Calculations on Al7Ni3Pt2Co2 (P4/mmm) (+2% (001) biaxial strain) with GGA-PBEsol (remark: doubtful) yield an energy difference ΔE with respect to the unstrained lattice of 1.244 meV/atom.

With r2SCAN meta-GGA, we obtain for PtCs2I6 (Fm-3m) (under biaxial strain of +1.5% in the (111) plane, other dimensions fixed) an energy difference ΔE with respect to the unstrained lattice of 1.275 meV/atom and a mean in-plane normal stress in the tension-positive convention of 0.330 GPa.